{"compound": "nickel monoaluminide (111) [Pm3̄m] with a strontium fluoride (111) [Fm3̄m] overlayer", "method": "r2SCAN+rVV10", "remark": "carriers leaked into the film; this method missed its lab check", "electronic permittivity of the film along the normal": 2.18}
{"compound": "silver(100) [Fm3̄m] with a zirconia(110) [P2₁/c] overlayer", "method": "r2SCAN+rVV10", "remark": "this method missed its lab check", "electronic permittivity of the film along the normal": 4.99}
{"compound": "palladium(111) [Fm3̄m] with a gallium oxide (0001) [R3̄c] overlayer", "method": "r2SCAN+rVV10", "remark": "this method missed its lab check", "electronic permittivity of the film along the normal": 3.94}
{"compound": "ruthenium(101̄0) [P6₃/mmc] with a magnesium oxide (100) [Fm3̄m] overlayer", "method": "r2SCAN+rVV10", "remark": "this method missed its lab check", "electronic permittivity of the film along the normal": 3.02}
{"compound": "vanadium nitride (100) [Fm3̄m] with a strontium fluoride (111) [Fm3̄m] overlayer", "method": "r2SCAN+rVV10", "remark": "this method missed its lab check", "electronic permittivity of the film along the normal": 2.18}
{"compound": "rhodium(110) [Fm3̄m] with a boron nitride (110) [F4̄3m] overlayer", "method": "r2SCAN+rVV10", "remark": "this method missed its lab check", "electronic permittivity of the film along the normal": 4.47}
{"compound": "ruthenium(101̄1) [P6₃/mmc] with an AlGaN₂(100) [Pmc2₁] overlayer", "method": "r2SCAN+rVV10", "remark": "this method missed its lab check", "electronic permittivity of the film along the normal": 4.76}
{"compound": "P21 HfZrO4(10-2) on P-6m2 WN(0001)", "method": "r2SCAN+rVV10", "remark": "this method missed its lab check", "electronic permittivity of the film along the normal": 4.84}
{"compound": "titanium(0001) [P6₃/mmc] with a zirconia(210) [Pca2₁] overlayer", "method": "r2SCAN+rVV10", "remark": "this method missed its lab check", "electronic permittivity of the film along the normal": 5.01}
{"compound": "niobium nitride (100) [Fm3̄m] with an yttrium fluoride (010) [Pnma] overlayer", "method": "r2SCAN+rVV10", "remark": "this method missed its lab check", "electronic permittivity of the film along the normal": 2.59}
{"compound": "molybdenum(100) [Im3̄m] with a HZO(001) [P1̄] overlayer", "method": "r2SCAN+rVV10", "remark": "this method missed its lab check", "electronic permittivity of the film along the normal": 4.52}
{"compound": "1L-WSe₂ with a calcium zirconate (010) [Pnma] overlayer", "method": "r2SCAN+rVV10", "remark": "this method missed its lab check", "electronic permittivity of the film along the normal": 4.23}
{"compound": "P3121 GeO2(10-10) on monolayer WSe2", "method": "r2SCAN+rVV10", "remark": "this method missed its lab check", "electronic permittivity of the film along the normal": 2.99}
{"compound": "iridium oxide (100) [P4₂/mnm] with an yttrium fluoride (010) [Pnma] overlayer", "method": "r2SCAN+rVV10", "remark": "this method missed its lab check", "electronic permittivity of the film along the normal": 2.59}
{"compound": "nickel disilicide (111) [Fm3̄m] with a barium fluoride (111) [Fm3̄m] overlayer", "method": "r2SCAN+rVV10", "remark": "this method missed its lab check", "electronic permittivity of the film along the normal": 2.30}
{"compound": "vanadium nitride (100) [Fm3̄m] with a beryllium oxide (112̄0) [P6₃mc] overlayer", "method": "r2SCAN+rVV10", "remark": "this method missed its lab check", "electronic permittivity of the film along the normal": 2.95}
{"compound": "tantalum carbide (100) [Fm3̄m] with a HZO(001) [P2₁] overlayer", "method": "r2SCAN+rVV10", "remark": "this method missed its lab check", "electronic permittivity of the film along the normal": 4.79}
{"compound": "gold(110) [Fm3̄m] with a boron nitride (110) [F4̄3m] overlayer", "method": "r2SCAN+rVV10", "remark": "this method missed its lab check", "electronic permittivity of the film along the normal": 4.48}
{"compound": "Fm-3m MgO(100) on P-6m2 WN(10-10)", "method": "r2SCAN+rVV10", "remark": "this method missed its lab check", "electronic permittivity of the film along the normal": 3.02}
{"compound": "P42/nmc HfO2(101) on Fm-3m Pd(111)", "method": "r2SCAN+rVV10", "remark": "this method missed its lab check", "electronic permittivity of the film along the normal": 4.77}
{"compound": "1L-MoS₂ with a calcium fluoride (110) [Fm3̄m] overlayer", "method": "r2SCAN+rVV10", "remark": "this method missed its lab check", "electronic permittivity of the film along the normal": 2.21}
{"compound": "cobalt(0001) [P6₃/mmc] with a gallium oxide (0001) [R3̄c] overlayer", "method": "r2SCAN+rVV10", "remark": "this method missed its lab check", "electronic permittivity of the film along the normal": 3.94}
{"compound": "titanium carbide (100) [Fm3̄m] with a hafnium oxide (001) [P4₂/nmc] (distorted by relaxation) overlayer", "method": "r2SCAN+rVV10", "remark": "this method missed its lab check", "electronic permittivity of the film along the normal": 4.60}
{"compound": "tantalum nitride (100) [Fm3̄m] with a zirconia(111) [Fm3̄m] (distorted by relaxation) overlayer", "method": "r2SCAN+rVV10", "remark": "this method missed its lab check", "electronic permittivity of the film along the normal": 5.24}